First-principles data

Crystal, Space group, Case, Theory, Surface energy [J/m^2]
La2MnO2Se2(130), Cmc21, -, r²SCAN, 0.7
Ba2BiIrO6, R-3, (100) surface, r²SCAN, 0.6
TiCu5, F-43m, (110) surface, r²SCAN, 1.8
Nb3SiN, Cmcm, (130) surface, r²SCAN, 1.6